DFT results

When the 24 In atoms in amorphous 2:3:1 indium-gallium-zinc oxide (no defects, quench #8) is calculated with HSE06 on r2SCAN geometries (remark: such values missed their lab check, which had only other elements; a learned potential made the glass), the mean absolute C_Q(¹¹⁵In) (all sites) is 212 MHz, the magnitude of the ¹¹⁵In quadrupole coupling constant C_Q averaged over the 10 atoms with 5 O nearest neighbors is 238 MHz and the magnitude of the ¹¹⁵In quadrupole coupling constant C_Q averaged over the 13 atoms with 6 O nearest neighbors is 198 MHz.
We ran r²SCAN on the 18 In atoms in non-crystalline In-Zn oxide of metal composition In:Zn = 1:3 (no defects, quench #5) (remark: such values missed their lab check, which had only other elements; a learned potential made the glass) and found that its mean absolute C_Q(¹¹⁵In) (all sites) is 199 MHz, its magnitude of the ¹¹⁵In quadrupole coupling constant C_Q averaged over the 7 atoms with 5 O nearest neighbors is 201 MHz and its magnitude of the ¹¹⁵In quadrupole coupling constant C_Q averaged over the 9 atoms with 6 O nearest neighbors is 187 MHz.